Computed values

* Ga3InP3As (P1, triclinic): DFT (LDA) mh* (harmonic average over directions) 0.137 m_0
* GaIn5Te2Se4 (Cm, monoclinic): r2SCAN+rVV10 mh* (harmonic average over directions) 0.152 m_0
* Sn3Ge6SeS5Te3 (P31m, trigonal): GLLB-SC (remark: doubtful) mh* (harmonic average over directions) 0.328 m_0
* Cd2MgSe2S (P2_1, monoclinic): DFT (r2SCAN) mh* (harmonic average over directions) 0.449 m_0, Cd3Se2S–Mg3Se2S mixing energy (Cmc21 endmembers as reference) 4.217 meV/atom
* Sn5ZnO6 (Pm): PBE+D3(BJ) mh* (harmonic average over directions) 0.873 m_0, Voigt–Reuss–Hill shear modulus 21.97 GPa, polycrystalline Young's modulus (Hill) 54.86 GPa, polycrystalline Poisson's ratio ν (Hill average) 0.248
* ZnCdAs2S6 (C2, monoclinic): PBE+D3(BJ) (remark: doubtful) mh* (harmonic average over directions) 1.011 m_0
* PtSnS2Se2 (Pm, monoclinic), two-dimensional structure, 3-layer stack: PBE+D3(BJ) mh* (harmonic average over directions) 0.543 m_0
* Sn2SSe3 (Cm), sheet, 1 layer: TPSS mh* (harmonic average over directions) 0.401 m_0
* ScSbTe3 (P2/m), sheet, 3 layers: PBE+D3(BJ) (remark: doubtful: the gap is so narrow that the bands may be inverted) mh* (harmonic average over directions) 0.430 m_0
* cuprous sulfate (Fddd, orthorhombic), two-dimensional structure, layer number N = 1: vdW-DF2 mh* (harmonic average over directions) 2.232 m_0
* WMoVTaO11 (R3m, rhombohedral): PBE+D3(BJ) (remark: doubtful) mh* (harmonic average over directions) 2.624 m_0
* BiSc3O6 (R3, rhombohedral): SCAN mh* (harmonic average over directions) 7.709 m_0
* TiSi3C4 (P3m1, trigonal): AM05 mh* (harmonic average over directions) 0.717 m_0
* Ca2HfZrS6 (Pmc21): DFT-PBEsol mh* (harmonic average over directions) 0.643 m_0, CaZrS3–CaHfS3 mixing energy (Pnma endmembers as reference) 0.110 meV/atom
* Cs2Pb2BrCl5 (I4/mmm): DFT (r2SCAN) mh* (harmonic average over directions) 0.211 m_0
* HgCdZn2S4 (P-42m, tetragonal): DFT-PBEsol mh* (harmonic average over directions) 0.270 m_0, Voigt–Reuss–Hill shear modulus 20.50 GPa, polycrystalline Young's modulus (Hill) 55.86 GPa, maximum zone-centre phonon frequency ω_max of the modelled cell 308.0 1/cm, CdHg3S4–Zn3CdS4 mixing energy (P-43m endmembers as reference) 4.822 meV/atom, polycrystalline Poisson's ratio ν (Hill average) 0.363
* Bi3SbS2Te4 (Cm, monoclinic): r2SCAN+D3(BJ) mh* (harmonic average over directions) 0.190 m_0
* Zn3MgCd4Se3Te5 (Pm, monoclinic): PW91 mh* (harmonic average over directions) 0.201 m_0
* ZrSnSi2O8 (Immm): RPBE mh* (harmonic average over directions) 1.744 m_0
* Al6P3Sb2As (Pm): DFT (r2SCAN) (remark: doubtful) mh* (harmonic average over directions) 0.291 m_0
* Sc2GaInO6 (R3, rhombohedral): DFT-PBE (remark: doubtful) mh* (harmonic average over directions) 1.439 m_0
* AlGaIn2O6 (Cm, monoclinic): DFT-PBE (remark: doubtful) mh* (harmonic average over directions) 0.795 m_0
* ZnCdMgO3 (P3m1, trigonal): DFT-PBEsol (remark: doubtful) mh* (harmonic average over directions) 0.513 m_0
* NbTa3Li4O12 (R3, rhombohedral): DFT (LDA) (remark: doubtful) mh* (harmonic average over directions) 2.167 m_0